Calculated properties

crystal; symmetry; case; method; remark; result
Au7AgPdSn3; Imm2; -; HISS; -; electronic density of states near the Fermi level (within about 0.4 eV) 0.217 states/eV per atom
Co15FeNi4; P4/mmm, #123; under 2.5 GPa pressure; r²SCAN; -; "electronic density of states near the Fermi level (within about 0.4 eV) 0.870 states/eV per atom; spin polarisation of the electronic states near the Fermi level -68.74 %; maximum atom-resolved spin moment 2.830 μ_B"
B4CrLu; Cmmm, #65; in the ScCrB4 lattice; r²SCAN; -; electronic density of states near the Fermi level (within about 0.4 eV) 0.191 states/eV per atom
Pb2SnNb3O9; Cmmm; -; r²SCAN; -; electronic density of states near the Fermi level (within about 0.4 eV) 0.372 states/eV per atom
Co2NiTi3; C2/c, #15; ε_[001] = -2.25%, uniaxial; TASK; -; electronic density of states near the Fermi level (within about 0.4 eV) 0.532 states/eV per atom
AlMg5Ni6; Immm, #71; in the Mg5Pt6Al lattice; r2SCAN+rVV10; -; electronic density of states near the Fermi level (within about 0.4 eV) 0.459 states/eV per atom
Co4Ge4TiZr3; Pm, #6; uniaxial strain ∥ [100]: +2.4%, transverse dimensions constant; LDA; -; electronic density of states near the Fermi level (within about 0.4 eV) 0.745 states/eV per atom
Cu4PbS4Se2Si; Cm, #8; -; r²SCAN; -; electronic density of states near the Fermi level (within about 0.4 eV) 0.320 states/eV per atom
CoGe4Ni3Ti4; I-42m, #121; -; r²SCAN; -; electronic density of states near the Fermi level (within about 0.4 eV) 0.592 states/eV per atom
CuMo14Nb; Cmmm, #65; -; HLE17; -; electronic density of states near the Fermi level (within about 0.4 eV) 0.794 states/eV per atom
Ti3N2O; C2/m; -; LDA; -; electronic density of states near the Fermi level (within about 0.4 eV) 0.442 states/eV per atom
Cr5InV6; Immm, #71; in the V6Cr5Al lattice; HISS; doubtful: the average over energy may be far from the value at the Fermi level itself, and can even change the other way; electronic density of states near the Fermi level (within about 0.4 eV) 0.540 states/eV per atom
Ir3Pb7; Im-3m; on the lattice of Ir3Sn7; WC; -; electronic density of states near the Fermi level (within about 0.4 eV) 0.455 states/eV per atom
AlSiTa; P2_1/m, #11; +1.5% (010) biaxial strain, out-of-plane dimension fixed; r²SCAN; -; "electronic density of states near the Fermi level (within about 0.4 eV) 0.350 states/eV per atom; E_strain 6.903 meV atom⁻¹; average of the two in-plane principal stresses (tension taken as positive) 4.731 GPa"
N5TiZr5; C2/m, #12; -; LDA; -; electronic density of states near the Fermi level (within about 0.4 eV) 0.425 states/eV per atom
C3Ge5Si7Sn; R3m, #160; -; HISS; -; electronic density of states near the Fermi level (within about 0.4 eV) 0.027 states/eV per atom
YSn3; P4/mmm; -; HSE06; -; electronic density of states near the Fermi level (within about 0.4 eV) 0.407 states/eV per atom
Cu2S3SeSnZn; Cc, #9; -; HSE06; -; electronic density of states near the Fermi level (within about 0.4 eV) 0.128 states/eV per atom
ordered Ag4Al1.5Ga1.5; Pm, #6; Pm atomic arrangement with 67% mixed pairs; HSE12s; -; electronic density of states near the Fermi level (within about 0.4 eV) 0.247 states/eV per atom
Fe2Mg4Rh8ScZr; I4/mmm, #139; -; PBEsol; -; "electronic density of states near the Fermi level (within about 0.4 eV) 0.468 states/eV per atom; spin polarisation of the electronic states near the Fermi level 9.92 %; maximum atom-resolved spin moment 3.120 μ_B"
Hf2S8TaZr; P3m1, #156; under 8 GPa pressure; HSE06+D3(BJ); -; electronic density of states near the Fermi level (within about 0.4 eV) 0.175 states/eV per atom
Nb2V9; C2/m, #12; under 9 GPa pressure; SCAN; -; electronic density of states near the Fermi level (within about 0.4 eV) 1.480 states/eV per atom
Ga3Pt5; Pbam, #55; ε_[001] = -3%, uniaxial; r2SCAN+SOC; -; electronic density of states near the Fermi level (within about 0.4 eV) 0.273 states/eV per atom
Mg2Mo4NiRh5; I4/mmm, #139; (001) plane strained biaxially by -1%; r²SCAN; -; "electronic density of states near the Fermi level (within about 0.4 eV) 0.625 states/eV per atom; average of the two in-plane principal stresses (tension taken as positive) -3.696 GPa"
PtSe4Ta; P-3m1, #164; P-3m1 atomic arrangement with 0% mixed pairs; MS-B86bl; -; electronic density of states near the Fermi level (within about 0.4 eV) 0.297 states/eV per atom
MoTe8TiW2; P3m1, #156; uniaxial strain ∥ [1-100]: +1.6%, transverse dimensions constant; r2SCAN+rVV10; -; "electronic density of states near the Fermi level (within about 0.4 eV) 0.212 states/eV per atom; E_strain 2.190 meV atom⁻¹; σ (uniaxial, tension positive) 1.803 GPa"
AlCo2Rh2Ti2Zn; Pmmm, #47; -; PBEsol; -; "electronic density of states near the Fermi level (within about 0.4 eV) 0.590 states/eV per atom; total energy with respect to the P-4m2-ordered phase 4.034 meV atom⁻¹"
Ag8CuSn3; P3m1, #156; -; LDA; doubtful; electronic density of states near the Fermi level (within about 0.4 eV) 0.358 states/eV per atom
As2BrCa4H; R-3m, #166; R-3m atomic arrangement with 20% mixed pairs; r²SCAN; -; electronic density of states near the Fermi level (within about 0.4 eV) 0.604 states/eV per atom
Ta12RhAuSb2; Pmm2; +1.6% biaxial strain in the (001) plane, other dimensions held; r²SCAN; -; "electronic density of states near the Fermi level (within about 0.4 eV) 0.781 states/eV per atom; E_strain 14.03 meV atom⁻¹; average of the two in-plane principal stresses (tension taken as positive) 7.551 GPa"
Ta3Mn8Mg; P3m1; on the lattice of Ta3Mn8Zn; HSE06; -; "electronic density of states near the Fermi level (within about 0.4 eV) 0.425 states/eV per atom; spin polarisation of the electronic states near the Fermi level -3.79 %; maximum atom-resolved spin moment 2.777 μ_B"
Li5MnPt6; Immm, #71; spin-restricted; HSE06; -; electronic density of states near the Fermi level (within about 0.4 eV) 0.287 states/eV per atom